Calculated properties

With r²SCAN, we obtain for CoGa3Ni12 (Im-3m, cubic) a modulus of rigidity of 94 GPa and a Young's modulus of 245 GPa.

Calculations on Ce4Ni3N7 (Immm) with r2SCAN+rVV10 yield a modulus of rigidity of 103 GPa and a Young's modulus of 265 GPa.